{"formula": "aluminum nitride", "case": "Al vacancy, net spin moment: 2 μB for charge -1, 1 μB for charge -2", "xc": "DD-r2SCAN", "remark": "such values missed their lab check", "emission width at 0 K (electron capture at charge -1) [eV]": 0.55, "emission width at 0 K (hole capture at charge -2) [eV]": 0.53}